Calculated properties

r2SCAN meta-GGA run on CoTiF6 [No. 225] (remark: not the ground state) finished: density = 3.172 g/cm³, mean distance to the nearest neighbour = 1.889 Å, lattice constant a = 7.732 Å, mean distance from the Ti site to its 6 nearest neighbours = 1.874 Å
DFT-LDA run on Hg2GeSe4 [Fmm2] finished: density = 7.035 g/cm³, mean distance to the nearest neighbour = 2.446 Å [experiment: Hg2GeSe4 (low-temperature tetragonal, I-4): density 7.241 g/cm³ (150 K, calculated from lattice parameters, X-ray)]
DFT (PBEsol) run on TaMoN2 [No. 123] finished: density = 12.41 g/cm³, mean distance to the nearest neighbour = 2.159 Å, lattice constant a = 3.074 Å, lattice constant c = 4.319 Å, mean distance from the Mo site to its 6 nearest neighbours = 2.169 Å
DFT (PBEsol) run on sphalerite (zinc sulfide), +2% biaxial strain parallel to (001) finished: density = 4.145 g/cm³, mean distance to the nearest neighbour = 2.333 Å, shortest distance from S to its first shell of neighbours = 2.333 Å, longest distance from S to its first shell of neighbours = 2.333 Å, strain normal to the (001) plane = -2.472 % [experiment: unstrained ZnS (cubic, F-43m): density 4.079 g/cm³ (single crystal, 302 K)]
DFT (PBEsol) run on Al6PAs2Sb3 [No. 6] finished: density = 3.856 g/cm³, mean distance to the nearest neighbour = 2.485 Å, lattice constant a = 7.197 Å, lattice constant b = 4.159 Å, lattice constant c = 10.18 Å, β of the conventional cell = 90.06 °
DFT (PBEsol) run on LiPtCdGa [F-43m] (remark: doubtful) finished: density = 10.32 g/cm³
DFT (PBE) run on iron(II) oxide (FeO) [No. 12] finished: density = 5.890 g/cm³, mean distance to the nearest neighbour = 1.989 Å, lattice constant a = 9.198 Å, lattice constant b = 3.982 Å, lattice constant c = 5.820 Å, β of the conventional cell = 108.2 ° [experiment: FeO (cubic, Fm-3m): density 5700 kg/m³ (298 K)]
DFT (PBE) run on MoNiGeSi [No. 11] finished: density = 7.288 g/cm³, mean distance to the nearest neighbour = 2.357 Å, lattice constant a = 5.719 Å, lattice constant b = 3.360 Å, lattice constant c = 6.056 Å, β of the conventional cell = 90.23 °
DFT (PBE) run on lead titanate (PbTiO3) [No. 160] finished: density = 7.783 g/cm³, mean distance to the nearest neighbour = 1.997 Å, lattice constant a = 5.640 Å, mean distance from the Pb site to its 12 nearest neighbours = 2.859 Å [experiment: PbTiO3 (tetragonal perovskite, P4mm): density 7.97 g/cm³]
DFT (PBEsol) run on KTiPI [R3m] finished: density = 3.923 g/cm³, mean distance to the nearest neighbour = 2.764 Å, lattice constant a = 3.893 Å, lattice constant c = 23.69 Å, mean distance from the I site to its 3 nearest neighbours = 3.015 Å
DFT (PBE) run on Hf2ZrGeO8 [No. 25] finished: density = 8.027 g/cm³, mean distance to the nearest neighbour = 2.011 Å, lattice constant a = 3.532 Å, lattice constant b = 3.545 Å, lattice constant c = 10.72 Å, mean distance from the Ge site to its 4 nearest neighbours = 1.972 Å
DFT (PBEsol) run on K2TaNbO6 [No. 225] finished: density = 5.864 g/cm³, mean distance to the nearest neighbour = 2.158 Å, lattice constant a = 7.976 Å, shortest distance from Nb to another atom = 1.993 Å
r2SCAN meta-GGA run on SnSi7 [No. 156] finished: density = 3.014 g/cm³, mean distance to the nearest neighbour = 2.383 Å, lattice constant a = 3.930 Å, lattice constant c = 12.99 Å, mean distance from the Sn site to its 4 nearest neighbours = 2.521 Å
DFT (PBEsol) run on hafnium diselenide (HfSe2) [No. 137] finished: density = 8.128 g/cm³, mean distance to the nearest neighbour = 2.647 Å, lattice constant a = 4.551 Å, lattice constant c = 6.635 Å, mean distance from the Hf site to its 8 nearest neighbours = 2.827 Å [experiment: HfSe2 (P-3m1): density 7.46 g/cm³]
rVV10 run on PtSSe [Cm] finished: density = 8.274 g/cm³, mean distance to the nearest neighbour = 2.481 Å, lattice constant a = 10.25 Å, lattice constant b = 7.448 Å, lattice constant c = 6.441 Å, β of the conventional cell = 90.11 °
DFT (PBEsol) run on Pb3Ti2S7 [No. 139] finished: density = 5.961 g/cm³, mean distance to the nearest neighbour = 2.518 Å, lattice constant a = 4.638 Å, lattice constant c = 24.39 Å, mean distance from the Ti site to its 6 nearest neighbours = 2.363 Å